Si, substitutional B neighboring a Mn interstitial, charge 0, spin 2, about Cs symmetry, nucleus: Si with 4 Si at 2.36 to 2.41 Å and 1 Mn at 2.76 Å, 2.76 Å from the atom with the most spin by DFT-HSE06 → net spin on the atom (in its Voronoi cell) 0.021 electrons, net s spin on the atom (in its PAW sphere) 0.002 electrons, net p spin on the atom (in its PAW sphere) 0.009 electrons, net d spin on the atom (in its PAW sphere) 0.001 electrons
amorphous In-Ga-Zn oxide (In:Ga:Zn = 1:2:1), Zn atom (with a share of the trapped electrons; neighbours O at 1.95, 1.99 and 2.07 Å; nearest metal In at 2.67 Å; 1.75 Å from the defect) at an O vacancy holding one H (charge -1; as H on metal; the missing O was bonded to 3 Ga; nearest metals In at 1.6 Å, Zn at 1.7 Å, In at 2.6 Å, Ga at 2.7 Å and Zn at 3.9 Å) by DFT-r2SCAN (remark: such values missed their lab check; a learned potential made the glass; metals trap two of the electrons, and in HSE06 such forms are almost never as stable as charge +1) → quadrupole coupling C_Q of ⁶⁷Zn 16.7 MHz, field-gradient asymmetry η 0.27
a-InGaZnO₄ cooled at a rate of 270 × 10¹² K/s, O atom (bonded to 1 In, 1 Ga and 1 Zn at 1.81 to 2.10 Å), defect-free, melt-quenched sample 4 by DFT-r2SCAN (remark: such values missed their lab check; a learned potential made the glass) → quadrupole coupling C_Q of ¹⁷O 3.29 MHz, field-gradient asymmetry η 0.39
a free-standing (-111) film of 6 cation layers cut from monoclinic (P21/c) Hf0.5Zr0.5O2, Hf and Zr in alternate planes, bare, doped with 1 Sr for Hf and 1 O vacancy per 44 Å² cell, dopants in the middle layers by one-shot HSE06 on r2SCAN+rVV10 orbitals and geometries (remark: not checked against measurements) → solution energy (taking up rock-salt SrO and giving off monoclinic HfO2) 1.555 eV per Sr
SiO2 on Si(001) under 1.5% biaxial tension, Si dangling bond (backed by three Si, a centre of the Pb family) near the interface, 0.9 Å into the Si from interface 1, Fermi level at the VBM of Si, against H₂ molecules by DFT-HSE06 (remark: one site in one model; not checked against measurements) → formation energy from the H-passivated site (charge +1) 1.29 eV, formation energy from the H-passivated site (charge 0) 1.19 eV, formation energy from the H-passivated site (charge -1) 1.98 eV
substrate-free Hf₀.₅Zr₀.₅O₂ film 6 cation layers thick, cut parallel to the (010) plane of the monoclinic P21/c crystal, alternate-plane Hf/Zr ordering, 2×1 lateral supercell, bare surfaces by r2SCAN+rVV10 (remark: not checked against measurements; the k-mesh can miss a band edge) → ionisation energy (mean of both faces) 8.25 eV, electron affinity (mean of both faces) 4.14 eV, calculated band gap (counting any surface states) 4.11 eV
4H-SiC, Si monovacancy neighboring a F interstitial, 4H polytype, charge -1, spin 1, on the hexagonal site of Si, about Cs symmetry, nucleus: C with 4 Si at 1.87 to 1.90 Å, 2.93 Å from the atom with the most spin by DFT-HSE06 → isotropic ¹³C hyperfine coupling a 6.66 MHz, axial ¹³C hyperfine coupling b (A∥ = a + 2b) 1.24 MHz, net spin on the atom (in its Voronoi cell) 0.023 electrons, net s spin on the atom (in its PAW sphere) 0.002 electrons, net p spin on the atom (in its PAW sphere) 0.012 electrons
amorphous Ta2O5 with 4.7 OH per nm², reaction O-H* + RuO4 → O-RuO3(OH)*, 1.27 nm² cell by r2SCAN+rVV10 (remark: one patch of a glass that a learned potential made; the slab has a lower form) → length of the new H-O bond in the product 0.97 Å, length of the new Ru-O bond in the product 1.98 Å
anatase TiO2 with 2 B for Ti and 1 O vacancy in 12 formula units, lowest arrangement found, stress-free, space group P1, the ideal anatase cell's axes a ≤ b, single domain at 0 K and fixed strain by DFT (LDA) (remark: the same calculation in r2SCAN+rVV10 missed its lab check) → mean static permittivity 28.1, static permittivity along a 32.0, static permittivity along b 32.2, static permittivity along c 20.1
HfO₂/SiO₂ bilayer on Si(001), interface 4, the lower (001) face of Si against SiO2 by TASK (remark: one small model of the interface; the same calculation in HSE06 missed its lab check) → valence band offset (VBM of Si less that of amorphous SiO2) 3.57 eV, conduction band offset (CBM of amorphous SiO2 less that of Si) 3.93 eV
NiAl (space group Pm3̄m), Al monovacancy by PBEsol + dilute-defect thermodynamics with r2SCAN vibrations (remark: the same calculation in r2SCAN missed its lab check on diffusion in compounds) → log10 of the equilibrium concentration per lattice site at 400 °C (stoichiometric crystal) -14.3, log10 of the equilibrium concentration per lattice site at 400 °C (0.2 at.% excess Al) -17.2, log10 of the equilibrium concentration per lattice site at 400 °C (0.2 at.% excess Ni) -12.8
pair of neutral Ba and Tl atoms in vacuum, lowest state found, head-on (180° c.m. scattering), c.m. energies by scalar-relativistic ωB97M-V (remark: not checked against measurements; lacks spin-orbit coupling, which matters here) → distance of closest approach (at 1 eV) 2.568 Å, distance of closest approach (at 3 eV) 2.326 Å, distance of closest approach (at 10 eV) 1.983 Å, distance of closest approach (at 30 eV) 1.660 Å, distance of closest approach (at 100 eV) 1.324 Å
LiNbO3-type LiTaO₃, C interstitial by DFT-HSE06 → distance from the C atom to its nearest neighbour, O (charge +4) 1.27 Å, distance from the C atom to its nearest neighbour, O (charge +2) 1.42 Å, distance from the C atom to its nearest neighbour, O (charge 0) 1.25 Å, distance from the C atom to its nearest neighbour, O (charge -1) 1.32 Å, distance from the C atom to its nearest neighbour, O (charge -2) 1.34 Å
gas-phase reaction IrF5 → IrF4 + F by CCSD(T)//PBE0-D3(BJ) (remark: not checked against measurements) → reaction enthalpy at 298 K 163.5 kJ/mol
CoSi (space group P2₁3), substitutional Ar on the Si site by DFT-PBEsol (remark: not checked against measurements; it's magnetic in only some functionals) → formation energy relative to that of Ar's most stable site (extreme Co-rich limit, where a native defect costs no energy) 0.00 eV, formation energy relative to that of Ar's most stable site (extreme Si-rich limit, where a native defect costs no energy) 0.77 eV, formation energy relative to that of Ar's most stable site (chemical potentials midway between their two extremes) 0.00 eV
Nb (space group Im3̄m), impurity-diffusion jump of one titanium atom into a neighboring niobium vacancy, 2.86 Å hop along (0.5, 0.5, 0.5) in fractional coordinates by PBEsol + a wind-force scattering model (remark: the same calculation in r2SCAN missed its lab check; its sign is often wrong in transition metals) → electron-wind coefficient K, the wind's effective charge times the resistivity (negative if pushed along the electron flow) (current along the jump) 62 μΩ cm
a-InGaZnO (In:Ga:Zn = 2:1:1), O atom (bonded to 3 In at 2.04 to 2.10 Å), defect-free, melt-quenched sample 4 by DFT-r2SCAN (remark: such values missed their lab check; a learned potential made the glass) → quadrupole coupling C_Q of ¹⁷O 4.25 MHz, field-gradient asymmetry η 0.66
ZnMe2 adsorbed on hydroxylated monoclinic HfO2(-111), with 2.3 terminal OH and 2.3 bridging OH per nm², not dissociated, surface concentration 0.76E14 cm-2 by r2SCAN+rVV10 → deformation energy of the surface 0.31 eV, deformation energy of the adsorbate 0.61 eV, interaction energy of the deformed adsorbate and surface -2.11 eV, nonlocal dispersion term of the adsorption energy -0.43 eV
gas-phase dissociation InMe2(NEtMe)⁺ → InMe2 + NEtMe⁺ (rearranged) by ωB97M-V//ωB97X-D3(BJ) (remark: not checked against measurements) → dissociation energy at 0 K 0.99 eV
amorphous ternary oxide containing indium and zinc in a mole ratio of 1 to 3, Zn atom (with a share of the trapped electrons; neighbours O at 1.92 and 1.94 Å; nearest metal Zn at 2.39 Å; 1.74 Å from the defect) at an O vacancy holding one H (charge -1; as H on metal; the missing O was bonded to 1 In and 3 Zn; nearest metals Zn at 1.5 Å, Zn at 1.7 Å, Zn at 1.8 Å, Zn at 2.6 Å and Zn at 2.9 Å) by LAK ΔSCF on r2SCAN geometries (remark: not checked against measurements; a learned potential made the glass; metals trap two of the electrons, and in HSE06 such forms are almost never as stable as charge +1; without the cell's charged background, about 0.2 eV higher per unit of positive charge) → core-level Zn 2p binding-energy shift (relative to its element's mean in the defect-free film) 0.48 eV
the gas-phase dissociation BMe(PH3) → B(PH3) + CH3 by PBE0-D3(BJ)//ωB97X-D3(BJ) (remark: not checked against measurements; a ground state's spin is unsure) → bond dissociation energy at 0 K 3.89 eV
intermediate of the gas-phase ligand exchange WOCl4 + Al(N(CH3)2)3 → WO(N(CH3)2)Cl3 + Al(N(CH3)2)2Cl, spin multiplicity 1, containing both the breaking and the forming bonds by PW6B95-D3(BJ)//ωB97X-D3(BJ) (ωB97X-V for some structures) (remark: not checked against measurements) → enthalpy at 298 K relative to the separated reactants -148.3 kJ/mol
bare W(110), ordered monolayer of the phosphonic acid C12H27O3P (R-PO(OH)2 → RPO3* + H2, R = dodecyl), 3.54 molecules per nm², 1 per cell by rev-vdW-DF2 (remark: this kind of calculation missed its lab check; such tilts were far too large) → tilt of the tails from the surface normal 51 degrees
Al₃Sc (space group Pm3̄m), freestanding (110) thin film (t = 0.72 nm), 5-layer slab, Al-terminated on both sides by RPBE on rescaled r2SCAN geometries → density of states at the Fermi level 0.680 states/(eV atom)
the gas-phase ligand exchange IrCl3 + Si2H6 → IrHCl2 + SiH3SiH2Cl by ωB97M-V//ωB97X-D3(BJ) (remark: not checked against measurements; strong spin-orbit coupling is left out) → reaction enthalpy at 298 K -115.5 kJ/mol, Gibbs energy of reaction at 100 °C and 1 bar -120.9 kJ/mol, Gibbs energy of reaction at 200 °C and 1 bar -122.4 kJ/mol, Gibbs energy of reaction at 300 °C and 1 bar -123.9 kJ/mol, Gibbs energy of reaction at 400 °C and 1 bar -125.4 kJ/mol
Cu substituting for Al at the metastable form of the coincidence interface of RuAl(110) with O-terminated α-quartz SiO2(0001), minimum-energy site, areal solute density 1/1.26 nm⁻², commensurate 10:6 surface cells, θ = 0°, ε(SiO₂) = 1.1%, -1% by DFT-r2SCAN (remark: an idealized interface, with no sites tried inside the SiO2; the partner has distorted; the clean interface may be only metastable; may not be fully relaxed; the host has moments that may be an artifact; the interface was relaxed in a higher electronic state) → shortest Cu-O distance from the solute 2.01 Å, shortest Cu-Al distance from the solute 2.48 Å, shortest Cu-Ru distance from the solute 2.50 Å, Hirshfeld magnetic moment of the Cu solute 0.00 μB, Voronoi volume of the Cu solute 16.7 Å³
clean Cu(111), C atom (bonded to 2 F and C, and to Cu of the surface; one of 2 alike) of intact adsorbed hexafluorobutadiene, adsorption density 1.14 nm⁻² by r2SCAN+rVV10 → shortest bond length C-F 1.36 Å, longest bond length C-F 1.38 Å, bond length C-C 1.50 Å, bond length C-Cu (to the surface) 2.03 Å, height above the adsorbate-free surface's top heavy atom 2.1 Å
zircon-type HfSiO₄, substitutional S on the O site by r2SCAN with HSE06 band edges (remark: a charge may not be stable; the host's gap may be too narrow) → transition level above valence band (+2/+1) 1.66 eV, transition level below conduction band (+2/+1) 5.59 eV
gaseous Ni(dmap)2, dmap: 1-dimethylamino-2-propoxide by PW6B95-D3(BJ)//ωB97X-D3(BJ) → energy of the triplet relative to the singlet 12.9 kJ/mol
water-induced Si–Sn bond scission in aqueous Si(OH)₃-SnH₃ (a molecular model of SiGeSn), in pure water, 3 extra waters treated explicitly, associative pathway other than the most favorable one found by LC-ωPBE-D3(BJ)/SMD//B3LYP-D4 (remark: this method missed its lab check) → Gibbs energy barrier at 25 °C (largest rise from the reactants or any minimum reached first) 67.0 kJ/mol
zinc-blende SiGe, substitutional P on the Ge site neighboring a Si monovacancy, ordered alloy, ground-state structure in each charge state by DFT-r2SCAN (remark: the spin is unsure; not checked against measurements) → relaxation volume (charge -1, Fermi level at the valence band top) -17.1 Å³, relaxation volume (charge -1, Fermi level at the conduction band bottom) -14.3 Å³, slope of the formation energy with tensile biaxial strain in the (001) plane (charge -1, Fermi level at the valence band top) 117 meV/%, slope of the formation energy with tensile strain under uniaxial stress along [110] (charge -1, Fermi level at the valence band top, minimum over orientations) 16 meV/%, slope of the formation energy with tensile strain under uniaxial stress along [110] (charge -1, Fermi level at the valence band top, maximum over orientations) 97 meV/%
an isolated pair of neutral He and La atoms, lowest electronic state found, positive if the La end is positive by scalar-relativistic r2SCAN → dipole moment (0.8 Å apart) 0.67 D, dipole moment (0.9 Å apart) 1.35 D, dipole moment (1 Å apart) 1.74 D, dipole moment (1.1 Å apart) 1.86 D, dipole moment (1.2 Å apart) 1.75 D, dipole moment (1.3 Å apart) 1.52 D